{"compound": "MgSnN2", "space_group": "I-42d", "system": "+1% uniaxial strain along [100]", "method": "r2SCAN", "ΔE vs. the undeformed cell [meV/atom]": 0.380, "uniaxial tensile stress (negative in compression) [GPa]": 0.972}
{"compound": "8H-carborundum", "system": "-3% axial strain in the [11̄00] direction", "method": "LDA", "ΔE vs. the undeformed cell [meV/atom]": 14.62, "uniaxial tensile stress (negative in compression) [GPa]": -14.67}